Simulation summary

ωB97X-D3(BJ) predicts that gaseous Mo(CO)5(thf)⁺ (doublet, cation of: pentacarbonyl(tetrahydrofuran)molybdenum) has a highest Hirshfeld spin density on any one CO ligand of 0.12 and a Hirshfeld spin population on the tetrahydrofuran ligand of 0.06.